Simulation summary

Compound & Space group & System & Theory & Remark & Result \\
\hline
β-Ga₂O₃ & - & defect pair of N at the O position and S at the O position (NO–SO), charge 0, spin 1/2, on the O site with 3 Ga at a mean 1.91 Å and the O site with 3 Ga at a mean 1.87 Å, about C1 symmetry, nucleus: S with 3 Ga at 2.19 to 2.28 Å, part of the defect, 3.21 Å from the atom with the most spin & DD-PBE0 on HSE06 geometries & this charge is never the stable one & net spin on the atom (in its Voronoi cell) 0.022 electrons \\
diamond cubic Si & Fd-3m & Be on a lattice site (BeSi), charge -1, spin 1/2, about Cs symmetry, nucleus: Si with 4 Si at 2.36 to 2.38 Å, 5.78 Å from the atom with the most spin, mean of 2 alike & PBEsol on HSE06 geometries & probably depends on the cell's size & net spin on the atom (in its Voronoi cell) 0.026 electrons \\
HfSiO4 & I41/amd & Si on Hf's site next to Y on Hf's site, charge -2, spin 1/2, about C1 symmetry, nucleus: Si with 3 O at 1.70 to 1.75 Å, part of the defect and with the most spin & PBEsol on HSE06 geometries & - & net spin on the atom (in its Voronoi cell) 0.589 electrons \\
zinc-blende GaP & F-43m & defect pair of Si at the Ga position and Si at the Ga position (SiGa–SiGa), charge +1, spin 1/2, about C2v symmetry, nucleus: Ga with 4 P at 2.34 to 2.37 Å, 3.86 Å from the atom with the most spin, mean of 2 alike & PBEsol on HSE06 geometries & - & net spin on the atom (in its Voronoi cell) 0.042 electrons \\
ZrHfO₄ & Pc & Ag at the Hf position (AgHf), polar orthorhombic phase, Hf and Zr in alternate (001) planes, charge -2, spin 1/2, about C1 symmetry, nucleus: Ag with 5 O at 2.10 to 2.43 Å, part of the defect and with the most spin & DD-PBE0 on HSE06 geometries & - & net spin on the atom (in its Voronoi cell) 0.518 electrons \\
low quartz (SiO₂) & - & defect pair of Hf at the Si position and Zr at the Si position (HfSi–ZrSi), charge -1, spin 1/2, about C1 symmetry, nucleus: O with 1 Hf at 1.92 Å and 1 Zr at 1.98 Å, 1.98 Å from the atom with the most spin & r²SCAN on HSE06 geometries & a lower, rearranged state exists & net spin on the atom (in its Voronoi cell) 0.082 electrons \\
3C-SiC & F-43m & Co at the Si position (CoSi), 3C polytype, charge -1, spin 2, about D2d symmetry, nucleus: Si with 4 C at 1.88 to 1.89 Å, 6.16 Å from the atom with the most spin, mean of 4 alike & PBEsol on HSE06 geometries & not a gapped ground state in this method & net spin on the atom (in its Voronoi cell) 0.004 electrons \\
monoclinic HfO₂ & P2₁/c & defect pair of S at the O position and Si at the Hf position (SO–SiHf), charge +1, spin 1/2, on the O site with 4 Hf at a mean 2.20 Å, about C1 symmetry, nucleus: Hf with 6 O at 1.99 to 2.22 Å and 1 S at 2.57 Å, 2.57 Å from the atom with the most spin & HSE06 & this charge is never the stable one & net spin on the atom (in its Voronoi cell) 0.018 electrons; net p spin on the atom (in its PAW sphere) 0.002 electrons; net d spin on the atom (in its PAW sphere) 0.007 electrons \\
wurtzite AlN & P63mc & B on Al's site next to Hf on Al's site, charge 0, spin 1/2, about C1 symmetry, nucleus: Al with 4 N at 1.88 to 1.95 Å, 2.87 Å from the atom with the most spin & DD-PBE0 on HSE06 geometries & - & net spin on the atom (in its Voronoi cell) 0.097 electrons \\
C & Fd-3m & N on C's site next to Si on C's site, charge 0, spin 1/2, about Cs symmetry, nucleus: Si with 1 N at 1.65 Å and 3 C at 1.73 to 1.74 Å, part of the defect, 2.7 Å from the atom with the most spin & r²SCAN on HSE06 geometries & - & net spin on the atom (in its Voronoi cell) 0.002 electrons \\
β-Si₃N₄ & P6₃/m & defect pair of Al at the Si position and a Si antisite on the N site (AlSi–SiN), charge +1, spin 1/2, on the N site with 3 Si at a mean 1.73 Å, about C1 symmetry, nucleus: Si with 3 N at 1.71 to 1.73 Å and 1 Si at 2.21 Å, 2.21 Å from the atom with the most spin & DD-PBE0 on HSE06 geometries & this charge is never the stable one & net spin on the atom (in its Voronoi cell) 0.031 electrons \\
MgO & Fm-3m & defect pair of Li at the Mg position and N at the O position (LiMg–NO), charge +1, spin 1/2, about C1 symmetry, nucleus: O with 6 Mg at 2.09 to 2.16 Å, 2.77 Å from the atom with the most spin & r²SCAN on HSE06 geometries & this charge is never the stable one & net spin on the atom (in its Voronoi cell) 0.021 electrons \\
zinc-blende SiGe & - & Mn at the Si position (MnSi), an ordered alloy, charge 0, spin 3/2, about C3v symmetry, nucleus: Ge with 4 Si at 2.40 to 2.41 Å, 6.05 Å from the atom with the most spin, mean of 6 alike & HSE06 & may be spin-contaminated; sensitive to the k-mesh & net spin on the atom (in its Voronoi cell) -0.025 electrons; net s spin on the atom (in its PAW sphere) -0.001 electrons; net p spin on the atom (in its PAW sphere) -0.015 electrons; net d spin on the atom (in its PAW sphere) -0.001 electrons \\
m-ZrO₂ & - & Tc at the Zr position (TcZr), charge +2, spin 1/2, about C1 symmetry, nucleus: Tc with 7 O at 1.81 to 2.34 Å, part of the defect and with the most spin & HSE06 & - & net spin on the atom (in its Voronoi cell) 0.806 electrons; net s spin on the atom (in its PAW sphere) 0.004 electrons; net p spin on the atom (in its PAW sphere) 0.004 electrons; net d spin on the atom (in its PAW sphere) 0.780 electrons \\
diamond-cubic Ge & Fd-3m & Nb on Ge's site, at the measured lattice, charge -1, spin 1, about Td symmetry, nucleus: Ge with 3 Ge at 2.44 Å and 1 Nb at 2.53 Å, 2.53 Å from the atom with the most spin, mean of 4 alike & r²SCAN on HSE06 geometries & a mean over unlike nuclei or directions & net spin on the atom (in its Voronoi cell) 0.032 electrons \\
rutile GeO2 & P42/mnm & Ga on Ge's site next to Si on Ge's site, charge +1, spin 1, about Cs symmetry, nucleus: Si with 6 O at 1.73 to 1.85 Å, part of the defect, 4.62 Å from the atom with the most spin & PBEsol on HSE06 geometries & not a gapped ground state in this method & net spin on the atom (in its Voronoi cell) -0.008 electrons \\